{"compound": "N2 Sc2 Zr1(11-20) slab", "space_group": "R-3m, rhombohedral", "system": "11.2 Å thick film", "method": "GGA-PBEsol", "E_vac − E_F [eV]": 3.07}
{"compound": "Fe4Pd5", "space_group": "I4/mmm", "system": "(110) surface, 11.3 Å film", "method": "HSE12", "remark": "doubtful: it includes the strain energy of another functional's geometry", "specific surface energy [J m⁻²]": 1.11}
{"compound": "C6 Nb1 Si3 Ta2", "space_group": "P3m1, trigonal", "system": "Nb(Si) (q = 0) defect (site 1 of 3), 36-atom supercell, referenced to the pure elements", "method": "GGA-PBEsol", "formation energy [eV]": 1.12}
{"compound": "FePd3Cu", "space_group": "Cmcm", "method": "r²SCAN", "a [Å]": 3.948, "cell length b [Å]": 17.79, "c-axis lattice parameter [Å]": 3.932, "calculated density [g cm⁻³]": 10.55, "average nearest-neighbor distance [Å]": 2.599, "minimum interatomic distance [Å]": 2.586}
{"compound": "A15 tungsten", "lab value": "a = 5.04 Å (β (A15), unstable phase)", "method": "GGA-PBEsol", "a [Å]": 5.032}
{"compound": "Ag2 Te3(010) slab", "space_group": "Immm, orthorhombic", "system": "13.0 Å thick film", "method": "HSE06", "remark": "doubtful", "mean density of states in a window of roughly ±0.2 eV centred on E_F [states/eV per atom]": 0.247}
{"compound": "Ca3 La1 Pt8", "space_group": "P3m1, trigonal", "system": "Va(Ca) (q = 0) defect (next to 4 Ca and 12 Pt), 36-atom simulation cell", "method": "MGGAC", "mean density of states in a window of roughly ±0.4 eV centred on E_F [states/eV per atom]": 0.497}
{"compound": "Ti6AsPO", "space_group": "Cm", "method": "LDA", "remark": "doubtful: it includes the strain energy of another functional's geometry", "formation enthalpy [eV per atom]": -1.38}
{"compound": "Al2 Ta3(101) slab", "space_group": "P4/mbm, tetragonal", "system": "10.8 Å thick film", "method": "r²SCAN", "specific surface energy [J m⁻²]": 2.77}
{"compound": "Ag1 Al1 Hg2 S4(100) slab", "space_group": "I-42m, tetragonal", "system": "8.6 Å thick film", "method": "GGA-PBEsol", "conduction band minimum below the vacuum level [eV]": 4.73}
{"compound": "C2 Hf1 N3 Ti4(001) slab", "space_group": "C2/m, monoclinic", "system": "4.8 Å thick film", "method": "HSE06", "E_vac − E_F [eV]": 3.93}
{"compound": "As1 Ge1 Sb1 Sr2", "space_group": "P-1, triclinic", "system": "Au(Ge) defect, 1 of 6 replaced", "method": "r²SCAN", "mean density of states in a window of roughly ±0.4 eV centred on E_F [states/eV per atom]": 0.184}
{"compound": "Bi2InS4Cl", "space_group": "C2/m", "system": "(010) surface, 9.7 Å film", "method": "mBEEF", "conduction band minimum below the vacuum level [eV]": 4.37}
{"compound": "cubic CaSiO3 perovskite", "space_group": "Pm-3m", "system": "Lu substituting for Ca, 1 in 8", "method": "vdW-DF-cx", "remark": "doubtful", "total magnetic moment per cell [μ_B]": 0.160, "maximum site-projected spin moment [μ_B]": 0.011}
{"compound": "Mo4 V1(001) slab", "space_group": "C2/m, monoclinic", "system": "8.0 Å thick film", "method": "GGA-PBEsol", "computed band-gap energy [eV]": 0.00}
{"compound": "Sn3Ge3Si", "space_group": "Cm", "method": "r²SCAN", "a [Å]": 7.378, "cell length b [Å]": 4.260, "c-axis lattice parameter [Å]": 24.59}
{"compound": "Ag2 Ba4 Pt1", "space_group": "P-1, triclinic", "system": "Va(Ag) (q = 0) defect, 35-atom supercell, referenced to the pure elements", "method": "r²SCAN", "formation energy [eV]": 0.58}
{"compound": "Ca1 Ru4 Sn6(001) slab", "space_group": "I-42m, tetragonal", "system": "4.9 Å thick film", "method": "rMS-RPBEl", "remark": "doubtful", "mean density of states in a window of roughly ±0.2 eV centred on E_F [states/eV per atom]": 1.064}
{"compound": "monoclinic gallium(III) sulfide", "lab value": "band gap = 2.8 eV", "method": "r²SCAN+rVV10", "computed maximum gap around the Fermi energy [eV]": 2.298, "computed E_LUMO − E_HOMO [eV]": 2.298}
{"compound": "Ag5 Au3 Rh1", "space_group": "Imm2, orthorhombic", "method": "PET-OMat-S (machine-learned potential)", "Hill shear modulus [GPa]": 29.05, "Young's modulus (Voigt–Reuss–Hill average) [GPa]": 80.26, "largest normal-mode wavenumber at the simulation cell's Brillouin-zone center [1/cm]": 150.9, "mixing enthalpy with respect to I4/mmm RhAu8 and I4/mmm RhAg8 [meV/atom]": -42.05, "Poisson's ratio (Hill)": 0.382, "polycrystalline longitudinal elastic wave velocity v_l [km/s]": 3.404}
{"compound": "Al", "system": "(0001) film, about 14 Å thick, with In for the outermost Al", "method": "HSE06", "E_vac − E_F [eV]": 3.84}
{"compound": "Ba3SrNb2O9", "space_group": "P-3m1", "system": "Re substituting for Nb, 16.7% Re", "method": "r²SCAN", "remark": "doubtful: the cells may differ in a second way, such as a distortion that only some of them made, so their differences needn't come from the stated change", "a [Å]": 5.960, "c-axis lattice parameter [Å]": 7.549, "average bond length at the dopant site (3 nearest neighbors) [Å]": 1.900, "volume change per atom [%]": -1.197}
{"compound": "β-As2Te3", "space_group": "R-3m", "system": "P substituting for Te (6-fold site), 1 in 21", "lab value": "undoped As2Te3 (C2/m): band gap = 1.0 eV (298 K)", "method": "r²SCAN+D3(BJ)-ATM", "computed maximum gap around the Fermi energy [eV]": 0.404, "computed E_LUMO − E_HOMO [eV]": 0.000}
{"compound": "Co1 In2 Mg2", "space_group": "P4/mmm, tetragonal", "method": "HSE06", "cell volume per atom [A^3/atom]": 22.7}
{"compound": "MgAu2Ga", "space_group": "P63/mmc", "system": "(10-10) surface, 7.6 Å film", "method": "GGA-PBEsol", "E_vac − E_F [eV]": 4.43}
{"compound": "Ag1 Pb2 S4 Y1", "space_group": "P2/m, monoclinic", "method": "GGA-PBEsol", "remark": "doubtful", "directionally averaged hole effective mass (harmonic mean) [m₀]": 0.377}
{"compound": "C3 Nb1 Ta1 V1", "space_group": "P3m1, trigonal", "system": "Va(Ta) (q = 0) defect (site 2 of 2), 48-atom simulation cell", "method": "GGA-PBEsol", "mean density of states in a window of roughly ±0.4 eV centred on E_F [states/eV per atom]": 0.376}
{"compound": "FeCo3", "space_group": "I4/mmm", "system": "(100) surface, 8.7 Å film", "method": "MEAM (force field)", "specific surface energy [J m⁻²]": 2.28}
{"compound": "Bi1 Sn4 Te5", "space_group": "I4/m, tetragonal", "method": "PET-MAD-S 1.6 (machine-learned potential)", "Hill shear modulus [GPa]": 16.70, "Young's modulus (Voigt–Reuss–Hill average) [GPa]": 43.78, "elastic tensor component C11 [GPa]": 88.34, "elastic tensor component C12 [GPa]": 21.32, "elastic tensor component C13 [GPa]": 6.65, "elastic tensor component C33 [GPa]": 101.4}
{"compound": "Ca2 Pt6 Si3", "space_group": "P31m, trigonal", "system": "In(Si) defect, 1 of 9 replaced", "method": "HSE12", "mean density of states in a window of roughly ±0.4 eV centred on E_F [states/eV per atom]": 0.272}
{"compound": "B2 Cr2 Ni1", "space_group": "P4/mbm, tetragonal", "system": "B(Ni) (q = 0) defect, 40-atom simulation cell", "method": "LDA", "mean density of states in a window of roughly ±0.4 eV centred on E_F [states/eV per atom]": 0.734}
{"compound": "CaF2", "space_group": "Fm-3m", "system": "(311) surface, 6.5 Å film", "method": "r²SCAN", "conduction band minimum below the vacuum level [eV]": 1.44}